Computed values

Compound; Symmetry; Method; Remark; Result
Ir(SH)S; No. 11; r2SCAN+rVV10; -; theoretical minimum vertical band gap in the presence of SOC 1.60 eV
3R-CuFeO2; -; r2SCAN+U; -; "mn* parallel to the (001) plane 1.6 m0; electron effective mass along c 2.4 m0"
Sc6PtZn3; No. 11; r2SCAN; -; "magnetisation μ0M 0.049 T; spin polarization at the Fermi level 2 %"
ordered Ta7W0.5Mo0.5; No. 123; r2SCAN; -; "elastic constant C11 297 GPa; elastic constant C12 173 GPa; elastic constant C13 169 GPa; elastic constant C33 295 GPa; elastic constant C44 68.0 GPa; elastic constant C66 70.3 GPa"
LaTaNbGe2; No. 119; r2SCAN; -; "shear modulus 55.8 GPa; E 145 GPa; Poisson's ratio σ 0.30; ρ_calc 8.91 g cm⁻³; bulk modulus B 122 GPa; universal anisotropy index A^U 4.8"
Li3Mn(HPO4)(PO4); No. 4; r2SCAN+U; -; "dNN(H–O) 1.04 angstrom; dNN(P–O) 1.52 angstrom; dNN(Li–O) 1.93 angstrom; dNN(Mn–O) 2.13 angstrom"
TiFeCuSn; F-43m; r2SCAN; -; "reflectance at a wavelength of 450 nm 46 %; reflectance at a wavelength of 550 nm 45 %; reflectance at a wavelength of 633 nm 44 %; reflectance at a wavelength of 650 nm 44 %"
Mg2CdP2; No. 156; r2SCAN; -; "dNN(Mg–P) 2.55 angstrom; dNN(Cd–P) 2.58 angstrom"
CaV4O6; No. 11; r2SCAN+U; -; "elastic constant C44 85.0 GPa; elastic constant C55 113 GPa; elastic constant C66 77.3 GPa; elastic constant C15 -1.7 GPa; elastic constant C25 0.2 GPa; elastic constant C35 -10.9 GPa"
TiNiRuAl; No. 216; r2SCAN; -; total magnetic moment per atom 0.20 μB/atom
Mg2Zn5Ga4; Immm; r2SCAN; elastically unstable; "elastic constant C11 129 GPa; elastic constant C12 46.7 GPa; elastic constant C13 39.1 GPa; elastic constant C22 89.1 GPa; elastic constant C23 49.4 GPa; elastic constant C33 91.7 GPa"
CrF3; No. 127; r2SCAN+SOC; -; "orbital contribution to the Cr magnetic moment with spins oriented along the c axis -0.028 μB; orbital moment of Cr for a-axis magnetisation -0.028 μB"